La2AgSi (space group Pmmm) by DFT-r2SCAN => near-Fermi-level density of states (DOS, window half-width ≈ 0.2 eV) 0.686 states/eV per atom, mean Fermi speed 3.629 10⁵ m/s, Drude plasma energy ħω_p averaged over directions 3.650 eV, directionally averaged resistivity–mean free path product 19.20 10⁻¹⁶ Ω m²
TiCrSi3C5 (space group P3m1) by DFT-r2SCAN => lowest zone-center optical phonon frequency (negative if imaginary) 88.45 cm⁻¹
ordered Ba0.5Sr0.25Ca0.25 (space group Pmmm) by PET-MAD-S 1.6 (machine-learned potential) (remark: without LO-TO splitting) => highest phonon wavenumber at q = 0 (without LO–TO splitting) 117 cm⁻¹
Fe2Pt3Ni (space group C2/m) by DFT-HSE06 => near-Fermi-level density of states (DOS, window half-width ≈ 0.2 eV) 0.254 states/eV per atom, degree of spin polarisation around EF -31.73 %, largest local magnetic moment (spin contribution) 3.677 μ_B
NS2O (space group P-1), at 2 GPa by rVV10 => calculated electronic band gap 1.56 eV
Al3P2As (space group I-4m2), (110) biaxial strain, ε = -0.5% by DFT-PBEsol => calculated electronic band gap 1.31 eV
YInSc2Al2N6 (space group Cm) by DFT-PBEsol => atomic volume 11.0 Å3/atom
SrCaNCl (space group R3m) by DFT-r2SCAN => density 3.502 g cm⁻³, mean distance to the closest neighbouring atom 2.631 angstrom, cell parameter a 3.770 angstrom, c-axis length 20.47 angstrom, average distance from the Cl site to its 6 nearest neighbors 3.042 angstrom